First-principles data

diamond cubic Si (Fd-3m), Se on Si's site next to interstitial F, charge +1, C1 symmetry, local vibrational mode: the only one, mainly a stretch of Si-F by PBEsol at r2SCAN's lattice → ω_harm (64-site cell, 1 k-point) 777 1/cm